DFT results

According to GGA-PBEsol, tetragonal AlMnSi in P4/nmm has a ΔE_f of -0.4 eV/atom.

According to rev-vdW-DF2, monoclinic BrClPd in Cc (1/1 SL) has a ΔE_f of -0.5 eV/atom.

According to GGA-PBE, Ta3Ti3BSi2 in P31m (2 + 2 superlattice) has a ΔE_f of -0.6 eV/atom.

At the MS2 level, monoclinic PbSSeSn in Pm (2/2 SL) (remark: doubtful: it includes the strain energy of another functional's geometry) shows a ΔE_f of -0.4 eV/atom.

At the r2SCAN meta-GGA level, monoclinic CMoNTa2W in Pm (1/1 SL) shows a ΔE_f of -0.5 eV/atom.

According to r2SCAN+rVV10, orthorhombic C4LaNi2Y in Pmm2 (2/2 SL) has a ΔE_f of -0.4 eV/atom.

At the PW91 level, orthorhombic TaW2 in Fmmm (remark: doubtful: it includes the strain energy of another functional's geometry) shows a ΔE_f of -0.1 eV/atom.

According to PET-MAD-S 1.6 (machine-learned potential), a 2D slab of CdCl2 (remark: doubtful: it includes the strain energy of another functional's geometry) has a ΔE_f of -1.4 eV/atom.

According to GGA-PBE, trigonal HfOSZr in P3m1 (1/1 SL) has a ΔE_f of -1.9 eV/atom.

According to PET-OMat-S (machine-learned potential), monoclinic AsGaIn2PSb in Pm (1/1 SL) has a ΔE_f of -0.2 eV/atom.

At the GGA-PBEsol level, FeCoPdNi in Pmmm shows a ΔE_f of 0.0 eV/atom.

According to r2SCAN meta-GGA, trigonal HfN3NbZr in P3m1 has a ΔE_f of -1.7 eV/atom.

At the MACE-MPA-0 (machine-learned potential) level, tetragonal GaIn2Sb3 in I-4m2 shows a ΔE_f of -0.1 eV/atom.

At the GGA-PBEsol level, orthorhombic AsMn2P in Pmc2_1 (1/1 SL) shows a ΔE_f of -0.5 eV/atom.

At the GGA-PBE level, hexagonal CaClHO in P6_3mc shows a ΔE_f of -2.1 eV/atom.

At the GGA-PBE level, monoclinic CuFeNi2 in P2/m shows a ΔE_f of 0.0 eV/atom.